First-principles data

When barium gadolinium copper sulfide (Ba2GdCu5S6) in C2/m, #12 is calculated with DFT (r2SCAN), the energy of formation is -1.3 eV per atom.

When DyO2ScSe in P21/m, #11 is calculated with DFT (r2SCAN), the energy of formation is -3.3 eV per atom.

When Ti3Ni intermetallic in Cmcm, #63 is calculated with DFT (r2SCAN), the energy of formation is -0.1 eV per atom.

We ran r2SCAN+U on CeFr3O8P2 in P-3m1, #164 and found that its energy of formation is -2.8 eV per atom.

When CsLiPo2Zn in I-4m2, #119 is calculated with r2SCAN+rVV10, the energy of formation is -0.9 eV per atom.

We ran DFT (r2SCAN) on FePt2Al4 intermetallic in R-3m, #166 and found that its energy of formation is -0.8 eV per atom.

When K3TlPu2S6 in C2/m is calculated with r2SCAN+rVV10, the energy of formation is -1.6 eV per atom.

We ran DFT (r2SCAN) on LaMg2Ga intermetallic in Cmcm, #63 and found that its energy of formation is -0.4 eV per atom.

We ran DFT (r2SCAN) on lithium iridium zinc germanide (Li4Ir2ZnGe) in P-4m2, #115 and found that its energy of formation is -0.4 eV per atom.

When lanthanum magnesium manganese silicide (LaMgMnSi2) in I-4m2, #119 is calculated with DFT (r2SCAN), the energy of formation is -0.6 eV per atom.

We ran DFT (r2SCAN) on 2H-Au and found that its energy of formation is 0.0 eV per atom.

When C10H13NO5 in P-1 is calculated with r2SCAN+rVV10, the energy of formation is -0.5 eV per atom.

When Ta2Nb2Ru in I4/mmm is calculated with DFT (r2SCAN), the energy of formation is -0.3 eV per atom.

When half-Heusler AlLiSn is calculated with DFT (r2SCAN), the energy of formation is -0.2 eV per atom.

When cesium thallium scandium fluoride (CsTl2Sc3F12) in R-3m, #166 is calculated with DFT (r2SCAN), the energy of formation is -3.6 eV per atom.

When Ti2CuBi3 intermetallic in P-4m2, #115 is calculated with DFT (r2SCAN), the energy of formation is 0.0 eV per atom.